the gas-phase dissociative ionization e⁻ + SiBr(NMe2)2 → Si(NMe2)2 + Br⁺ + 2 e⁻ was studied in B2GP-PLYP-D3(BJ)//ωB97X-D3(BJ) (remark: not checked against measurements), where its thermodynamic energy threshold E_thr at 0 K equals 13.91 eV.
Within PBE0-D3(BJ)//ωB97X-D3(BJ), the gas-phase ion-pair formation e⁻ + OsF2 → OsF⁺ + F⁻ + e⁻ (remark: not checked against measurements) is found to have a thermodynamic energy threshold E_thr at 0 K of 10.81 eV.
the gas-phase electron-impact dissociative ionization SO2F2 + e⁻ → O⁺ + SOF2 + 2e⁻ was studied in B2GP-PLYP-D3(BJ)//ωB97X-D3(BJ) (remark: not checked against measurements), where its thermodynamic energy threshold E_thr at 0 K equals 17.71 eV.
the gas-phase ion-pair formation e⁻ + TeMe(SiH3) → TeMe⁻ + SiH3⁺ + e⁻ was studied in CCSD(T)//ωB97X-D3(BJ) (remark: not checked against measurements), where its thermodynamic energy threshold E_thr at 0 K equals 8.99 eV.
the gas-phase ion-pair formation e⁻ + nPrOH → CH3CH2CHOH⁺ + H⁻ + e⁻ (parent molecule: 1-propanol) was studied in ωB97M-V//ωB97X-D3(BJ) (remark: not checked against measurements), where its thermodynamic energy threshold E_thr at 0 K equals 9.66 eV.
the gas-phase dissociative electron attachment e⁻ + ScCl3(AsH3) → ScCl3⁻ + AsH3 was studied in CCSD(T)//ωB97X-D3(BJ) (remark: not checked against measurements), where its thermodynamic energy threshold E_thr at 0 K equals -0.92 eV.
Within PBE0-D3(BJ)//ωB97X-D3(BJ), the gas-phase dissociative ionization e⁻ + SnHMe2 → SnMe2 + H⁺ + 2 e⁻ (remark: not checked against measurements) is found to have a thermodynamic energy threshold E_thr at 0 K of 15.58 eV.
Within CCSD(T)//ωB97X-D3(BJ), the gas-phase dissociative electron attachment e⁻ + AlH2(OiPr) → AlH(OiPr) + H⁻ (remark: not checked against measurements) is found to have a thermodynamic energy threshold E_thr at 0 K of 2.88 eV.
Within ωB97M-V//ωB97X-D3(BJ), the gas-phase ion-pair formation e⁻ + SeMe(iPr) → SeMe⁻ + iPr⁺ + e⁻ (remark: not checked against measurements) is found to have a thermodynamic energy threshold E_thr at 0 K of 8.05 eV.
Within CCSD(T)//ωB97X-D3(BJ), the gas-phase dissociative ionization e⁻ + Zn(OMe) → Zn⁺ + OCH3 + 2 e⁻ (remark: not checked against measurements) is found to have a thermodynamic energy threshold E_thr at 0 K of 10.63 eV.
Within r2SCAN-D4//ωB97X-D3(BJ), the gas-phase dissociative ionization e⁻ + InF3(SMe2) → InF2(SMe2)⁺ + F + 2 e⁻ (remark: not checked against measurements) is found to have a thermodynamic energy threshold E_thr at 0 K of 11.94 eV.
Within r2SCAN-D4//ωB97X-D3(BJ), the gas-phase ion-pair formation e⁻ + C2F5CN → CF3CFCN⁺ + F⁻ + e⁻ (parent molecule: pentafluoropropionitrile) (remark: not checked against measurements) is found to have a thermodynamic energy threshold E_thr at 0 K of 11.29 eV.
Within r2SCAN-D4//ωB97X-D3(BJ), the gas-phase dissociative electron attachment e⁻ + C2F5CN → CF2CN⁻ + CF3 (parent molecule: pentafluoropropionitrile) (remark: not checked against measurements) is found to have a thermodynamic energy threshold E_thr at 0 K of 1.54 eV.
Within PBE0-D3(BJ)//ωB97X-D3(BJ), the gas-phase DEA reaction CoClBr2 + e⁻ → CoBr2⁻ + Cl (remark: not checked against measurements) is found to have a thermodynamic energy threshold E_thr at 0 K of -0.54 eV.
the gas-phase electron-impact dissociative ionization TiHF2 + e⁻ → H⁺ + TiF2 + 2e⁻ was studied in PBE0-D3(BJ)//ωB97X-D3(BJ) (remark: not checked against measurements), where its thermodynamic energy threshold E_thr at 0 K equals 16.29 eV.
the gas-phase dissociative ionization e⁻ + Sn(nBu)Cl2 → Sn(nBu)Cl + Cl⁺ + 2 e⁻ was studied in ωB97M-V//ωB97X-D3(BJ) (remark: not checked against measurements), where its thermodynamic energy threshold E_thr at 0 K equals 15.54 eV.
Within PBE0-D3(BJ)//ωB97X-D3(BJ), the gas-phase ion-pair formation e⁻ + Zr(NMe2)(OH)3 → Zr(OH)3⁺ + NMe2⁻ + e⁻ (remark: not checked against measurements) is found to have a thermodynamic energy threshold E_thr at 0 K of 9.48 eV.
the gas-phase electron-impact dissociative ionization SiH2(CO) + e⁻ → H⁺ + SiH(CO) + 2e⁻ was studied in ωB97M-V//ωB97X-D3(BJ) (remark: not checked against measurements), where its thermodynamic energy threshold E_thr at 0 K equals 16.42 eV.
the gas-phase ion-pair formation e⁻ + ZrCl3(dmp) → ZrCl3⁻ + dmp⁺ (rearranged) + e⁻ (dmp: 3-dimethylaminopropyl) was studied in B2GP-PLYP-D3(BJ)//ωB97X-D3(BJ) (remark: not checked against measurements; a ground state's spin is unsure; spin-contaminated), where its thermodynamic energy threshold E_thr at 0 K equals 7.51 eV.
Within PBE0-D3(BJ)//ωB97X-D3(BJ), the gas-phase dissociative ionization e⁻ + RuMeF3 → RuMeF2⁺ + F + 2 e⁻ (remark: not checked against measurements; a ground state's spin is unsure) is found to have a thermodynamic energy threshold E_thr at 0 K of 12.75 eV.
the gas-phase DEA reaction CoBr3 + e⁻ → CoBr2⁻ + Br was studied in CCSD(T)//ωB97X-D3(BJ) (remark: not checked against measurements; some of this molecule's thresholds have a large triples correction), where its thermodynamic energy threshold E_thr at 0 K equals -1.27 eV.
electron-impact ion-pair formation from gas-phase Si2H6 giving Si2H5⁺ and H⁻ was studied in PBE0-D3(BJ)//ωB97X-D3(BJ) (remark: not checked against measurements), where its thermodynamic energy threshold E_thr at 0 K equals 10.73 eV.
Within PBE0-D3(BJ)//ωB97X-D3(BJ), the gas-phase DEA reaction TeOF3 + e⁻ → TeOF2⁻ + F (remark: not checked against measurements) is found to have a thermodynamic energy threshold E_thr at 0 K of -0.22 eV.
the gas-phase dissociative electron attachment e⁻ + PhNMe2 → Ph⁻ + NMe2 (parent molecule: N,N-dimethylaniline) was studied in B2GP-PLYP-D3(BJ)//ωB97X-D3(BJ) (remark: not checked against measurements), where its thermodynamic energy threshold E_thr at 0 K equals 2.93 eV.